Computed values

InGaO3 (C2/m) / DFT-PBEsol / average distance from the O site to its first coordination shell 2.073 angstrom